* BiScNpO6 (P-31c): r2SCAN shifted to the HSE06 gap E_onset (direct absorption, α = 1/μm) 2.95 eV, calculated energy difference ΔE (absorption onset minus band gap) 0.12 eV, E_onset (direct absorption, α = 10/μm) 3.54 eV, direct absorption coefficient at 589 nm 0.00 per μm, ideal solar cell efficiency η (thickness L = 0.5 μm, direct absorption) 4.9 %
* bis(guanidinium) hexafluorosilicate (C2/m): r2SCAN+rVV10 shifted to the HSE06 gap E_onset (direct absorption, α = 1/μm) 6.76 eV, calculated energy difference ΔE (absorption onset minus band gap) 0.03 eV, E_onset (direct absorption, α = 10/μm) 7.11 eV, direct absorption coefficient at 589 nm 0.00 per μm, ideal solar cell efficiency η (thickness L = 0.5 μm, direct absorption) 0.0 %
* C₇H₂Br₂FN (P2₁/c): r2SCAN+rVV10 shifted to the HSE06 gap E_onset (direct absorption, α = 1/μm) 4.16 eV, calculated energy difference ΔE (absorption onset minus band gap) 0.01 eV, E_onset (direct absorption, α = 10/μm) 4.36 eV, direct absorption coefficient at 589 nm 0.00 per μm, ideal solar cell efficiency η (thickness L = 0.5 μm, direct absorption) 0.0 %
* MgSnTeO₆ (P3̄1c): r2SCAN shifted to the HSE06 gap E_onset (direct absorption, α = 1/μm) 4.33 eV, calculated energy difference ΔE (absorption onset minus band gap) 0.22 eV, E_onset (direct absorption, α = 10/μm) 5.62 eV, direct absorption coefficient at 589 nm 0.00 per μm, ideal solar cell efficiency η (thickness L = 0.5 μm, direct absorption) 0.0 %
* C₂₈H₃₀N₄O₄ (P1̄): r2SCAN+rVV10 shifted to the HSE06 gap E_onset (direct absorption, α = 1/μm) 3.54 eV, calculated energy difference ΔE (absorption onset minus band gap) 0.00 eV, E_onset (direct absorption, α = 10/μm) 3.61 eV, direct absorption coefficient at 589 nm 0.00 per μm, ideal solar cell efficiency η (thickness L = 0.5 μm, direct absorption) 1.1 %
* terlinguaite (Hg₂OCl): r2SCAN shifted to the HSE06 gap E_onset (direct absorption, α = 1/μm) 2.89 eV, calculated energy difference ΔE (absorption onset minus band gap) 0.11 eV, E_onset (direct absorption, α = 10/μm) 2.91 eV, direct absorption coefficient at 589 nm 0.00 per μm, ideal solar cell efficiency η (thickness L = 0.5 μm, direct absorption) 5.7 %
* LiH2PO2 (C2/m): r2SCAN+rVV10 shifted to the HSE06 gap E_onset (direct absorption, α = 1/μm) 7.14 eV, calculated energy difference ΔE (absorption onset minus band gap) 0.39 eV, E_onset (direct absorption, α = 10/μm) 7.51 eV, direct absorption coefficient at 589 nm 0.00 per μm, ideal solar cell efficiency η (thickness L = 0.5 μm, direct absorption) 0.0 %
* Na₃B₃O₅(OH)₂ (Pnma): r2SCAN shifted to the HSE06 gap E_onset (direct absorption, α = 1/μm) 6.77 eV, calculated energy difference ΔE (absorption onset minus band gap) 0.36 eV, E_onset (direct absorption, α = 10/μm) 8.21 eV, direct absorption coefficient at 589 nm 0.00 per μm, ideal solar cell efficiency η (thickness L = 0.5 μm, direct absorption) 0.0 %